Calculated properties

* Y2RhIr3 (#166): r2SCAN theoretical bandgap energy 0.00 eV
* KNa2Ag3P2 (R-3m): HSE06 theoretical bandgap energy 1.14 eV
* Ti2Cu3Ga3 (#47): r2SCAN theoretical bandgap energy 0.00 eV
* Tl3MnHf2Se6 (#12): r2SCAN+rVV10 theoretical bandgap energy 0.00 eV
* Rb4BeSb2 (#166): r2SCAN+rVV10 theoretical bandgap energy 1.33 eV
* WTeSe (#164): HSE06 theoretical bandgap energy 0.85 eV
* BaBeS2 (#40): r2SCAN theoretical bandgap energy 3.21 eV
* AgGa2Te3I (#8): r2SCAN+rVV10 theoretical bandgap energy 0.83 eV